compound, space group, theory, formation energy from the elements [eV atom⁻¹], lab value
rhombohedral Bi₂Te₃, "R-3m, No. 166", PET-OMat-S+D3(BJ) (machine-learned potential), -0.2, "formation enthalpy = -77.4 kJ/mol, or -0.16 eV/atom (298 K)"